* In₂PdNiZr₄Zn₂ (Amm2): WC electronic density of states near the Fermi level (within about 0.4 eV) 0.651 states/eV per atom
* ordered Hf₀.₁₂₅Zr₀.₈₇₅N (C2/m), carbon substitutional on nitrogen (site 3 of 3), 6.25% C: DFT (PBEsol) electronic density of states near the Fermi level (within about 0.4 eV) 0.311 states/eV per atom
* WTaSi₄ (Cmmm): r2SCAN+SOC electronic density of states near the Fermi level (within about 0.4 eV) 0.235 states/eV per atom
* hcp Au(10-10) surface, 10.1 Å film: r2SCAN meta-GGA electronic density of states near the Fermi level (within about 0.4 eV) 0.323 states/eV per atom